the surface reaction SiH₂Cl₂_ad → SiHCl₂_ad + H_ad on Si-terminated TaSi₂(101̄2) in the presence of 6.5 coadsorbed I per nm² (in-plane cell area 1.53 nm²) was studied in harmonic transition-state theory on optB88-vdW//rev-vdW-DF2 (remark: the same calculation in rev-vdW-DF2 missed its lab check on clean surfaces' barriers; the surface itself rearranges; the layer rearranges into a higher form than its reference, and a lower one may exist; an adsorbed state may be short-lived; the barrier may be too high, as the path starts above the reactants' lowest state; the search may have missed a lower arrangement of the layer), where its log10 of the backward rate constant in s⁻¹ (300 °C, per site at unit coverages) equals -3.5.

cleavage of Al(C₂H₅)I* into Al(C₂H₅)* + I* on a D0₂₃ ZrAl₃(110) slab terminated by Al was studied in r2SCAN+rVV10//rev-vdW-DF2 (remark: this method puts whole depositions too far uphill), where its reaction energy (each species adsorbed separately) equals -0.21 eV.

Within r2SCAN + T-matrix and Boltzmann transport, Hf on Al's site in α-Al2O3 (R-3c) (charge -1, no free-carrier scattering, 1e20 defects/cm³, averaged over directions) (remark: this method missed its lab check on dopants that give free carriers; the defect's scattering is probably a little low; may not be converged in the phonon mesh) is found to have a lattice thermal conductivity at 300 K (with only the defect's force-constant change) of 29.1 W/(m K).

A surface Hf atom (bonded to 6 O, and to O of the adsorbate; 1.2 Å below the adsorbate-free surface's top heavy atom) beside intact adsorbed RuO4 on HfO₂(001) (monoclinic, clean surface) (surface coverage 0.95 nm⁻²) was studied in HSE06 ΔSCF on r2SCAN+rVV10 geometries (remark: its lab check passed, but had no case like this; the surface is metastable, as it has a lower form; its calibration, in a metal, may not carry over; a bond of the surface opens; less sure for a transition metal in a compound), where its core-level Hf 4f7/2 binding energy (from the vacuum level of the adsorbate-free surface, calibrated to one measured line) equals 21.98 eV.

A tungsten–lanthanum defect pair (W_Hf–La_Zr) in HfZrO₄ (HZO) (Pc) (polar orthorhombic phase, Hf and Zr in alternate (001) planes, charge -1, spin 1, about C1 symmetry, nucleus: O with 1 W at 2.06 Å, 1 Hf at 2.15 Å and 1 Zr at 2.17 Å, 2.06 Å from the atom with the most spin) was studied in DD-PBE0 on HSE06 geometries, where its isotropic ¹⁷O hyperfine coupling a equals 2.11 MHz, its axial ¹⁷O hyperfine coupling b (A∥ = a + 2b) equals 2.23 MHz, its quadrupole coupling eQVzz/h of ¹⁷O equals 2.81 MHz and its net spin on the atom (in its Voronoi cell) equals 0.071 electrons.

A scandium–calcium defect pair (Sc_Al–Ca_Al) in 2H-aluminum nitride (charge +1, spin 1, about Cs symmetry, nucleus: Sc with 4 N at 2.02 to 2.08 Å, part of the defect, 4.7 Å from the atom with the most spin) was studied in r2SCAN on HSE06 geometries, where its net spin on the atom (in its Voronoi cell) equals 0.001 electrons.

N2H4 adsorbed on Mo(110) precovered with 1.1 PhMe per nm² (in-plane cell area 1.75 nm²) was studied in r2SCAN+rVV10//rev-vdW-DF2 (remark: the same calculation in rev-vdW-DF2 missed its lab check on clean surfaces; the clean surface's cell may differ in width), where its change in adsorption energy from the clean surface (positive if weaker) equals 0.24 eV.

An O atom (bonded to 3 In and 1 Zn; 3.63 Å from the defect) at interstitial H (charge +1; as a hydroxyl; nearest metals Ga at 2.5 Å, In at 2.5 Å, Ga at 2.8 Å, Zn at 2.9 Å and In at 2.9 Å) in amorphous multicomponent oxide with In, Ga and Zn cations in a mole ratio of 2:1:3 was studied in r2SCAN (remark: such values missed their lab check; a learned potential made the glass), where its quadrupole coupling C_Q of ¹⁷O equals 4.19 MHz and its field-gradient asymmetry η equals 0.67.

Within r2SCAN with HSE06 band edges, interstitial Au in Al7BN8 (Cm) (an ordered alloy) (remark: a lower state may be missing; the carriers may be the host's own; a charge may not be stable) is found to have a lowest stable charge of -3 e.

Within r2SCAN, Zn on In's site near the interface of amorphous HfO2 on amorphous In2O3 (3.1 Å into the amorphous In2O3 from interface 1) (remark: one site in one model; the glass itself may hold the carrier; includes a wider rearrangement of the stack; involves a charge at which the stack's own anions bond to each other; the same calculation in HSE06 missed its lab check) is found to have a transition level above valence band of amorphous In2O3 (+2/+1) of 0.09 eV and a transition level above valence band of amorphous In2O3 (+1/-1) of 0.71 eV.

the [Fe(H₃SiO₄)₂(H₂O)₄] species in an aqueous medium (octahedral, quintet, ligand bound by 2 O, protonated at O ×6; ligand, in any protonation state: silicate) was studied in ωB97M-V/SMD//B3LYP-D4 with no outer waters, where its intrinsic atomic orbital charge on Fe equals 1.41 e, its mean intrinsic atomic orbital charge per H3SiO4 ligand equals -0.83 e, its mean intrinsic atomic orbital charge per water ligand equals 0.06 e, its intrinsic atomic orbital charge on the most positive H equals 0.430 e and its spin population on Fe equals 3.77.

the reaction 1/3 [CuCl]3(g) + 1/2 SiH4(g) → Cu(s) + 1/2 SiCl2(g) + H2(g) was studied in rev-vdW-DF2 (remark: this method missed its lab check, putting depositions too far uphill), where its electronic reaction energy equals -0.33 eV, its reaction free energy with each gas at 1 bar (200 °C) equals -0.73 eV, its reaction free energy with each gas at 1 bar (300 °C) equals -0.81 eV and its reaction free energy with each gas at 1 bar (400 °C) equals -0.88 eV.